crystal; case; method; remark; result
interstitial N at the metastable form of the coincidence interface of C54 TiSi2(001) with N-terminated wurtzite AlN(000-1); one solute atom per 0.79 nm², matched at 4:9 surface cells, rotated by 0.1°, AlN strained by 2.5% and 1.9%, with a the shortest axis and c the longest; DFT (PBEsol); "the same calculation in r2SCAN missed its lab check; an idealized interface, with no sites tried inside the AlN; the clean interface may be only metastable; the conductor would break within itself first"; Rice-Wang embrittlement energy per solute atom, signed negative for embrittlers and positive for cohesion enhancers, solute ending up on the TiSi₂ fracture surface 0.22 eV
C substituting for Si at the coincidence interface of tetragonal WSi2(110) with Si-terminated 3C-SiC(111); one solute atom per 0.71 nm², matched at 4:9 surface cells, rotated by 0.2°, SiC strained by -1.7% and -2.5%; DFT (PBEsol); "the same calculation in r2SCAN missed its lab check; an idealized interface, with no sites tried inside the SiC; a lower, rearranged form isn't counted; includes a transfer of charge that parted faces wouldn't have"; Rice-Wang embrittlement energy per solute atom, signed negative for embrittlers and positive for cohesion enhancers, solute ending up on the SiC fracture surface -0.38 eV
Zn at the Σ13 (320) symmetric tilt grain boundary about [001] in fcc Cu; one solute atom per 0.69 nm²; RPBE; only its sign in r2SCAN was checked against measurements; Rice-Wang ΔW_sep per solute, most favorable free-surface site on either side of the fracture (< 0 embrittling) -0.10 eV
P_Al at the Σ5 (310)[001] STGB of CsCl-type NiAl; one solute atom per 0.78 nm²; DFT (PBEsol); not checked against measurements; Rice-Wang ΔW_sep per solute, most favorable free-surface site on either side of the fracture (< 0 embrittling) -0.66 eV
S substituting for Cu at the metastable form of the coincidence interface of Al-terminated θ-CuAl2(001) with Ta-terminated WC-type TaN(0001); one solute atom per 1.08 nm², matched at 3:15 surface cells, rotated by 15°, TaN strained by 0.1% and -3.7%; DFT (r2SCAN); "this method missed its lab check; an idealized interface, with no sites tried inside the TaN; the clean interface may be only metastable; a lower, rearranged form isn't counted; the host has moments that may be an artifact; the conductor would break within itself first; the fracture surfaces are metastable"; "Rice-Wang embrittlement energy per solute atom, signed negative for embrittlers and positive for cohesion enhancers, solute ending up on the CuAl₂ fracture surface -0.87 eV; change in Griffith work of interfacial separation due to the solute, per unit area, solute on the CuAl₂ free surface after cleavage -0.13 J/m^2"
O at the Ru(0001)/TiN(111) coincidence interface with N-terminated TiN; one solute atom per 1.01 nm², matched at 16:13 surface cells, rotated by 13.9°, TiN strained by 0.3% and 0.3%; DFT (r2SCAN); "this method missed its lab check; an idealized interface, with no sites tried inside the TiN"; "Rice-Wang embrittlement energy per solute atom, signed negative for embrittlers and positive for cohesion enhancers, solute ending up on the TiN fracture surface -0.01 eV; change in Griffith work of interfacial separation due to the solute, per unit area, solute on the TiN free surface after cleavage 0.00 J/m^2"
hydrogen at the coincidence-lattice interface of rhodium (111) with the nitrogen-terminated (0001) face of WC-type TaN; one solute atom per 1.00 nm², matched at 16:13 surface cells, rotated by 13.9°, TaN strained by 1.5% and 1.5%; DFT (PBEsol); "the same calculation in r2SCAN missed its lab check; an idealized interface, with no sites tried inside the TaN; the fracture surfaces are metastable"; Rice-Wang embrittlement energy per solute atom, signed negative for embrittlers and positive for cohesion enhancers, solute ending up on the TaN fracture surface -1.34 eV
S at the coherently matched interface of an h-BN bilayer with Cu(111); one solute atom per 0.66 nm², matched at 1:1 surface cells, rotated by 0°, BN strained by 0.7% and 0.7%; RPBE+D4; "the same calculation in r2SCAN missed its lab check; an idealized interface, with no sites tried inside the BN"; change in ideal work of separation per segregant atom, Rice-Wang thermodynamic model, segregant on the Cu fracture surface (negative if embrittling) -0.45 eV
Co at the Σ3 (111)[1-10] symmetric tilt grain boundary in fcc Rh; one solute atom per 0.75 nm²; DFT (r2SCAN); "only its sign was checked against measurements; the host has moments that may be an artifact"; "solute-induced change in the work of separation per solute atom in the Rice-Wang model, solute staying where cleavage leaves it (negative = embrittling) -0.04 eV; change in the Griffith work of interfacial separation due to the solute (solute left at the site where cleavage finds it) -0.01 J/m^2"
interstitial N at the coincidence interface of Pnma NiSi(010) with two sheets of graphene; one solute atom per 1.13 nm², matched at 4:21 surface cells, rotated by 12.6°, graphene strained by 2.4% and 1%; rev-vdW-DF2; "the same calculation in r2SCAN missed its lab check; an idealized interface, with no sites tried inside the graphene"; change in work of separation per solute atom (Rice-Wang model, solute left on the graphene surface, negative for embrittlement) 5.19 eV
Ag substituting for Ru at the Σ3 (112)[1-10] symmetric tilt grain boundary in CsCl-type RuAl; one solute atom per 0.87 nm²; DFT (PBEsol); not checked against measurements; Rice-Wang ΔW_sep per solute, most favorable free-surface site on either side of the fracture (< 0 embrittling) -1.43 eV
chlorine substituted for tungsten at the (112)[1-10] symmetrical tilt grain boundary in C11b-structured WSi₂; one solute atom per 0.82 nm²; RPBE; not checked against measurements; Rice-Wang ΔW_sep per solute, most favorable free-surface site on either side of the fracture (< 0 embrittling) -4.42 eV
bcc Mo symmetric tilt Σ9 (114)/[1-10] GB with Fe solute; one solute atom per 0.84 nm²; DFT (r2SCAN); only its sign was checked against measurements; "solute-induced change in the work of separation per solute atom in the Rice-Wang model, solute staying where cleavage leaves it (negative = embrittling) -0.01 eV; change in the Griffith work of interfacial separation due to the solute (solute left at the site where cleavage finds it) 0.00 J/m^2"
S substituting for Si at the coincidence interface of Si-terminated NiSi2(111) with Ti-terminated TiN(111); one solute atom per 0.88 nm², matched at 7:12 surface cells, rotated by 10.9°, TiN strained by -2.8% and -2.8%; DFT (r2SCAN); "this method missed its lab check; an idealized interface, with no sites tried inside the TiN; the conductor would break within itself first"; "Rice-Wang embrittlement energy per solute atom, signed negative for embrittlers and positive for cohesion enhancers, solute ending up on the NiSi₂ fracture surface -0.10 eV; change in Griffith work of interfacial separation due to the solute, per unit area, solute on the NiSi₂ free surface after cleavage -0.02 J/m^2"
Cl at the coincidence interface of Cu(111) with N-terminated WC-type TaN(0001); one solute atom per 0.66 nm², matched at 4:3 surface cells, rotated by 30°, TaN strained by -0.6% and -0.6%; DFT (PBEsol); "the same calculation in r2SCAN missed its lab check; an idealized interface, with no sites tried inside the TaN; the fracture surfaces are metastable"; change in ideal work of separation per segregant atom, Rice-Wang thermodynamic model, segregant on the Cu fracture surface (negative if embrittling) -3.37 eV
S occupying Al sites at the coincidence-lattice interface of RuAl(110) against Ta-terminated TaN(0001) (WC structure); one solute atom per 1.51 nm², matched at 6:10 surface cells, rotated by 24.7°, TaN strained by 1.6% and -0.5%; DFT (PBEsol); "the same calculation in r2SCAN missed its lab check; an idealized interface, with no sites tried inside the TaN; the conductor would break within itself first"; Rice-Wang embrittlement energy per solute atom, signed negative for embrittlers and positive for cohesion enhancers, solute ending up on the TaN fracture surface -0.48 eV
H segregant at the Ti-terminated Al(111)/TiN(111) coincidence interface; one solute atom per 0.90 nm², matched at 13:12 surface cells, rotated by 16.1°, TiN strained by -1.7% and -1.7%; DFT (r2SCAN); "this method missed its lab check; an idealized interface, with no sites tried inside the TiN; the fracture surfaces are metastable; the conductor would break within itself first"; "change in ideal work of separation per segregant atom, Rice-Wang thermodynamic model, segregant on the Al fracture surface (negative if embrittling) -0.18 eV; change in work of separation per area for cleavage that leaves the solute on aluminum -0.03 J/m^2"
interstitial H at the Σ11 (113)[1-10] symmetric tilt grain boundary in L12 Al3Sc; one solute atom per 1.11 nm²; DFT (PBEsol); not checked against measurements; solute-induced change in the work of separation per solute atom in the Rice-Wang model, solute staying where cleavage leaves it (negative = embrittling) -0.23 eV
S substituting for Si at the coincidence interface of Si-terminated CoSi2(111) with N-terminated wurtzite AlN(000-1); one solute atom per 1.10 nm², matched at 9:13 surface cells, rotated by 13.9°, AlN strained by 0.7% and 0.7%; DFT (r2SCAN); "this method missed its lab check; an idealized interface, with no sites tried inside the AlN; the conductor would break within itself first"; "Rice-Wang embrittlement energy per solute atom, signed negative for embrittlers and positive for cohesion enhancers, solute ending up on the CoSi₂ fracture surface -1.33 eV; change in Griffith work of interfacial separation due to the solute, per unit area, solute on the CoSi₂ free surface after cleavage -0.19 J/m^2"
Cu at the coincidence-site interface formed by Ru(0001) and WC-structure TaN(0001) with N termination; one solute atom per 1.01 nm², matched at 16:13 surface cells, rotated by 13.9°, TaN strained by 2.2% and 2.2%; DFT (PBEsol); "the same calculation in r2SCAN missed its lab check; an idealized interface, with no sites tried inside the TaN; the fracture surfaces are metastable"; change in ideal work of separation per segregant atom, Rice-Wang thermodynamic model, segregant on the Ru fracture surface (negative if embrittling) -0.02 eV
Ru-site S at the commensurate RuAl(110)/TiN(111) heterointerface, N-terminated on the TiN side; one solute atom per 1.64 nm², matched at 13:21 surface cells, rotated by 11.3°, TiN strained by 1.7% and -1.2%; RPBE; "the same calculation in r2SCAN missed its lab check; an idealized interface, with no sites tried inside the TiN"; Rice-Wang embrittlement energy per solute atom, signed negative for embrittlers and positive for cohesion enhancers, solute ending up on the RuAl fracture surface -1.25 eV
interfacial S in the Rh(111)/bcc-Ta(110) coincidence-lattice supercell; one solute atom per 0.75 nm², matched at 6:5 surface cells, rotated by 19.5°, Ta strained by -0.4% and -2.4%; RPBE; "the same calculation in r2SCAN missed its lab check; an idealized interface, with no sites tried inside the Ta; the conductor would break within itself first"; change in ideal work of separation per segregant atom, Rice-Wang thermodynamic model, segregant on the Ta fracture surface (negative if embrittling) -3.51 eV
Cu substituting for Co at the B20 CoSi(001)/Ti-terminated TiN(111) coincidence interface; one solute atom per 1.15 nm², matched at 6:15 surface cells, rotated by 0°, TiN strained by 1.5% and -2.4%; DFT (r2SCAN); "this method missed its lab check; an idealized interface, with no sites tried inside the TiN; the host has moments that may be an artifact; the interface was relaxed in a higher electronic state; the conductor would break within itself first"; "Rice-Wang embrittlement energy per solute atom, signed negative for embrittlers and positive for cohesion enhancers, solute ending up on the CoSi fracture surface -0.35 eV; change in Griffith work of interfacial separation due to the solute, per unit area, solute on the CoSi free surface after cleavage -0.05 J/m^2"
hcp Ru (10-11)[1-210] symmetric tilt grain boundary containing In; one solute atom per 0.66 nm²; DFT (PBEsol); only its sign in r2SCAN was checked against measurements; Rice-Wang ΔW_sep per solute, most favorable free-surface site on either side of the fracture (< 0 embrittling) -2.38 eV
H at the coincidence interface of Rh(111) with β-Si3N4(0001); one solute atom per 1.56 nm², matched at 25:3 surface cells, rotated by 30°, Si3N4 strained by 2% and 2%; RPBE; "the same calculation in r2SCAN missed its lab check; an idealized interface, with no sites tried inside the Si3N4; includes a transfer of charge that parted faces wouldn't have"; Rice-Wang embrittlement energy per solute atom, signed negative for embrittlers and positive for cohesion enhancers, solute ending up on the Si₃N₄ fracture surface -0.47 eV
C substituting for Si at the Σ3 (112)[1-10] symmetric tilt grain boundary in fluorite CoSi2; one solute atom per 1.04 nm²; RPBE; "not checked against measurements; the fracture surfaces are metastable"; solute-induced change in the work of separation per solute atom in the Rice-Wang model, solute staying where cleavage leaves it (negative = embrittling) -0.61 eV
Re at the coincidence interface of Mo(110) with Ta-terminated WC-type TaN(0001); one solute atom per 1.05 nm², matched at 15:14 surface cells, rotated by 0.4°, TaN strained by 1.4% and -0.7%; DFT (r2SCAN); "this method missed its lab check; an idealized interface, with no sites tried inside the TaN; the host has moments that may be an artifact"; "change in ideal work of separation per segregant atom, Rice-Wang thermodynamic model, segregant on the Mo fracture surface (negative if embrittling) 0.27 eV; change in work of separation per area for cleavage that leaves the solute on molybdenum 0.04 J/m^2"
Ti substituting for Ru at the metastable form of the coincidence interface of RuAl(110) with O-terminated α-quartz SiO2(0001); one solute atom per 1.26 nm², matched at 10:6 surface cells, rotated by 0°, SiO2 strained by 1.1% and -1%; DFT (r2SCAN); "this method missed its lab check; an idealized interface, with no sites tried inside the SiO2; the partner has distorted; the clean interface may be only metastable; the host has moments that may be an artifact; the interface was relaxed in a higher electronic state; the conductor would break within itself first; the fracture surfaces are metastable; the bare oxygen-rich face may have a lower form"; "Rice-Wang embrittlement energy per solute atom, signed negative for embrittlers and positive for cohesion enhancers, solute ending up on the RuAl fracture surface 1.31 eV; change in Griffith work of interfacial separation due to the solute, per unit area, solute on the RuAl free surface after cleavage 0.17 J/m^2"
Al at the coincidence interface of Cu(111) with Mo(110); one solute atom per 1.11 nm², matched at 10:8 surface cells, rotated by 5.3°, Mo strained by 0.3% and -1.7%; DFT (PBEsol); "the same calculation in r2SCAN missed its lab check; an idealized interface, with no sites tried inside the Mo; the conductor would break within itself first"; change in ideal work of separation per segregant atom, Rice-Wang thermodynamic model, segregant on the Mo fracture surface (negative if embrittling) 0.55 eV
C at the Mo(110)/Ti(0001) coincidence interface; one solute atom per 1.05 nm², matched at 15:14 surface cells, rotated by 0.4°, Ti strained by 1.4% and -0.6%; DFT (r2SCAN); "this method missed its lab check; an idealized interface, with no sites tried inside the Ti; the partner has distorted; the host has moments that may be an artifact"; "change in ideal work of separation per segregant atom, Rice-Wang thermodynamic model, segregant on the Ti fracture surface (negative if embrittling) 0.66 eV; change in work of separation per area for cleavage that leaves the solute on titanium 0.10 J/m^2"
Cl at the Mo(110)/TiN(111) coincidence interface with N-terminated TiN; one solute atom per 0.98 nm², matched at 14:13 surface cells, rotated by 0.8°, TiN strained by 0.2% and -2.7%; DFT (PBEsol); "the same calculation in r2SCAN missed its lab check; an idealized interface, with no sites tried inside the TiN; the fracture surfaces are metastable"; Rice-Wang embrittlement energy per solute atom, signed negative for embrittlers and positive for cohesion enhancers, solute ending up on the TiN fracture surface -3.12 eV
S substituting for Si at the (011) twin boundary in C54 TiSi2; one solute atom per 1.13 nm², with a the shortest axis and c the longest; DFT (PBEsol); not checked against measurements; solute-induced change in the work of separation per solute atom in the Rice-Wang model, solute staying where cleavage leaves it (negative = embrittling) -1.39 eV